compound	space group	theory	remark	Ta8Pd–V8Pd mixing energy (I4/mmm endmembers as reference) [meV/atom]
Pd1 Ta2 V6	Immm	vdW-DF2	doubtful: it includes the strain energy of another functional's geometry	12.57